bare tungsten(110), reaction [C4H7O]* + Hf(MeCp)2Me(OMe) → Me* + [C4H7O]Hf(MeCp)2(OMe)* (Hf(MeCp)2Me(OMe) = methoxo(methyl)bis(methylcyclopentadienyl)hafnium) at a full inhibitor layer of butanal (bound by butanal → C4H7O* + ½ H2; 4.0 per nm²), less one molecule per cell,, in-plane cell area 1.48 nm² by r²SCAN+rVV10 (remark: not checked against measurements; from a constrained structure, not a true saddle) => TS energy relative to separated reactants 0.03 eV, transition-state energy relative to the adsorbed state 1.16 eV
bare copper(111), reaction Ru(tmm)(CO)3 → Ru(CO)3* + tmm* (Ru(tmm)(CO)3 = tricarbonyl(trimethylenemethane)ruthenium) at a full inhibitor layer of 2,2,6,6-tetramethyl-3,5-heptanedione (enol) (bound by Hthd → C11H19O2* + ½ H2; 1.3 per nm²), in-plane cell area 1.48 nm² by r²SCAN+rVV10 (remark: not checked against measurements; from a constrained structure, not a true saddle; the inhibitors move aside, over an unknown barrier; the top may be a constrained point on the way into the layer) => TS energy relative to separated reactants 0.21 eV, E_TS(inhibited) − E_TS(uninhibited), each at its best site 0.74 eV
amorphous SiO2 surface with an OH density of 4.1 nm⁻², reaction O-H* + MoO2Cl2 → O-MoO2Cl* + HCl at a full inhibitor layer of butylphosphonic acid (bound by BuPO3H2 + OH* → PC4H10O3* + H2O; 3.4 per nm²), less one molecule per cell,, in-plane cell area 1.45 nm² by optB88-vdW//r²SCAN+rVV10 (remark: not checked against measurements; an unconfirmed saddle; one patch of a glass that a learned potential made; the slab has a lower form) => TS energy relative to separated reactants -0.22 eV, transition-state energy relative to the adsorbed state 1.11 eV
amorphous TiO2 surface with an OH density of 4.1 nm⁻², reaction O-H* + Mo(PhEt)2 → O-Mo(PhEt)(PhEt·H)* (Mo(PhEt)2 = bis(ethylbenzene)molybdenum), in-plane cell area 1.46 nm² by HSE06-D3(BJ)//r²SCAN+rVV10 (remark: r2SCAN+rVV10 missed its lab check on barriers; a lower path may exist; a spin crossing wasn't calculated; a structure isn't fully relaxed; its electronic state is in doubt; one patch of a glass that a learned potential made; the path was followed in a higher electronic state) => TS energy relative to separated reactants -0.05 eV
amorphous Al2O3 with 7.2 OH per nm², reaction O-[C3H7Cl2Si]* + MoO2Cl2 → O-MoOCl2(O[C3H7Cl2Si])* at a full inhibitor layer of trichloro(propyl)silane (bound by Si(nPr)Cl3 + H* → SiC3H7Cl2* + HCl; 2.7 per nm²), less one molecule per cell,, 1.11 nm² cell by optB88-vdW//r²SCAN+rVV10 (remark: not checked against measurements; from a constrained structure, not a true saddle; one patch of a glass that a learned potential made; the slab has a lower form) => TS energy relative to separated reactants -0.14 eV, transition-state energy relative to the adsorbed state 0.97 eV
clean TiN (100) facet, reaction [C4H9S]* + Ru(dmbd)(CO)3 → [C4H9S]Ru(dmbd)(CO)2* + CO (Ru(dmbd)(CO)3 = tricarbonyl(2,3-dimethylbutadiene)ruthenium) at a full inhibitor layer of butanethiol (bound by BuSH → C4H9S* + ½ H2; 5.6 per nm²), less one molecule per cell,, in-plane cell area 1.78 nm² by optB88-vdW//r²SCAN+rVV10 (remark: not checked against measurements; from a constrained structure, not a true saddle; the reference layer relaxed to a lower form) => TS energy relative to separated reactants 2.14 eV
bare molybdenum(110), reaction Mo(cht)(CO)3 → Mo(cht)(CO)3* (between the inhibitors; Mo(cht)(CO)3 = tricarbonyl(cycloheptatriene)molybdenum) at a full inhibitor layer of ethanol (bound by EtOH → C2H5O* + ½ H2; 5.9 per nm²), less one molecule per cell,, in-plane cell area 1.54 nm² by optB88-vdW//r²SCAN+rVV10 (remark: not checked against measurements; the inhibitors move aside, over an unknown barrier; the reference layer relaxed to a lower form; the top may be a constrained point on the way into the layer) => TS energy relative to separated reactants 0.60 eV, transition-state energy relative to the adsorbed state 1.31 eV
bare ruthenium(0001), reaction Ru(dmbd)(CO)3 → Ru(dmbd)(CO)2* + CO* (Ru(dmbd)(CO)3 = tricarbonyl(2,3-dimethylbutadiene)ruthenium) at a full inhibitor layer of butanethiol (bound by BuSH → C4H9S* + ½ H2; 5.7 per nm²), in-plane cell area 1.57 nm² by rev-vdW-DF2//r²SCAN+rVV10 (remark: not checked against measurements; other bonds change too; the inhibitors move aside, over an unknown barrier; the top may be a constrained point on the way into the layer) => TS energy relative to separated reactants 3.79 eV
organosilicate glass (SiCOH) with CH2 as a quarter of its bridges (modelled as Si32C16O48H32), reaction Si-O + HF → Si-F + H-O of one molecule with one Si-O bond, mean over 3 typical bonds by PBE0-D3(BJ) on r²SCAN+rVV10 geometries (remark: barely checked against measurements; the glass is a bond-switching model; probably about 0.2 eV too low, to judge by coupled cluster on molecules) => E(TS) − E(free molecule) − E(empty glass) 1.15 eV, E_TS − E(lowest state of the molecule beside the bond) 1.56 eV
amorphous Zr2Al2O7, reaction Al-O + NH3 → Al-NH2 + H-O of one molecule with one Al-O bond, at one 1.85 Å bond picked for a low transition state, with the attacked Al bonded to 5 O, and the leaving O to 1 Al and 3 Zr at angles of 91°, 101° and 110° to the bond by r²SCAN+rVV10 (remark: barely checked against measurements; a learned potential made the glass; other bonds change too; probably about 0.2 eV too low, to judge by coupled cluster on molecules; the search is unsure in glasses with a metal; the attacked bond doesn't fully break) => E(TS) − E(free molecule) − E(empty glass) 1.04 eV, E_TS − E(lowest state of the molecule beside the bond) 1.36 eV
amorphous silicon oxyfluoride (SiOF) whose F atomic fraction is 7% (represented by Si36F8O68), reaction Si-F + HBr → Si-Br + HF of one molecule with one Si-F bond, at one typical bond of length 1.58 Å, where the Si under attack is bound to F at 1.58 Å and three O at 1.60, 1.60 and 1.63 Å, and the departing F to 1 Si by r²SCAN+rVV10 (remark: barely checked against measurements; the glass is a bond-switching model; probably about 0.2 eV too low, to judge by coupled cluster on molecules) => E(TS) − E(free molecule) − E(empty glass) 1.61 eV, E_TS − E(lowest state of the molecule beside the bond) 1.76 eV
amorphous HfO2 surface with an OH density of 6.7 nm⁻², reaction [CHO2]* + HfCp(NMe2)3 → NMe2* + [CHO2]Hf(C5H5)(NMe2)2* (HfCp(NMe2)3 = (cyclopentadienyl)tris(dimethylamido)hafnium) at a full inhibitor layer of HCOOH (bound by HCOOH + OH* → CHO2* + H2O; 6.7 per nm²), less one molecule per cell,, in-plane cell area 1.19 nm² by optB88-vdW//r²SCAN+rVV10 (remark: not checked against measurements; from a constrained structure, not a true saddle; one patch of a glass that a learned potential made; the top may be a constrained point on the way into the layer) => TS energy relative to separated reactants -0.64 eV
amorphous Si36N22C28H54 (SiCN:H, [H] = 39 at.%), reaction Si-H + HBr → Si-Br + H2 of one molecule with one Si-H bond, averaged over 3 representative bonds by r²SCAN+rVV10 (remark: barely checked against measurements; the glass is a bond-switching model; probably about 0.2 eV too low, to judge by coupled cluster on molecules) => E(TS) − E(free molecule) − E(empty glass) 0.87 eV, E_TS − E(lowest state of the molecule beside the bond) 1.34 eV
a-Si3N4 with 4.3 NH2/nm² and 4.3 NH/nm², reaction [C2H3O2]* + Hf(MeCp)2Me2 → Me* + [C2H3O2]Hf(MeCp)2Me (Hf(MeCp)2Me2 = dimethylbis(methylcyclopentadienyl)hafnium) at a full inhibitor layer of acetic acid (bound by AcOH + NH2* → C2H3O2* + NH3; 4.3 per nm²), in-plane cell area 1.16 nm² by ωB97M-V//r²SCAN+rVV10 (remark: not checked against measurements; an unconfirmed saddle; its edge-sharing tetrahedra may be unusually reactive; one patch of a glass that a learned potential made; the slab has a lower form) => TS energy relative to separated reactants 1.34 eV, transition-state energy relative to the adsorbed state 2.42 eV
clean Si(001)-2x1, reaction PH3(g) → PH2* + H* (dissociative adsorption; PH2 goes to the Si atom and H to the P atom) at the two atoms of one dimer (bare Si and bare P), in-plane supercell area 2.36 nm² by r²SCAN+rVV10 (remark: this method missed its lab check on barriers; a lower path may exist) => transition state energy with respect to the isolated reactants -0.12 eV, activation energy of the reverse reaction 1.37 eV
Cu2O(100) slab with 5.6 bridge-bonded OH per nm² (native Cu oxide model), reaction O-[C3H9Si]* + Ru(EtCp)2 → O-Ru(EtCp)* + [C3H9Si]EtCp (Ru(EtCp)2 = bis(ethylcyclopentadienyl)ruthenium) at a full inhibitor layer of (dimethylamino)trimethylsilane (bound by SiMe3(NMe2) + H* → SiC3H9* + C2H7N; 2.8 per nm²), in-plane cell area 1.43 nm² by rev-vdW-DF2//r²SCAN+rVV10 (remark: not checked against measurements; from a constrained structure, not a true saddle) => TS energy relative to separated reactants 5.14 eV, transition-state energy relative to the adsorbed state 5.77 eV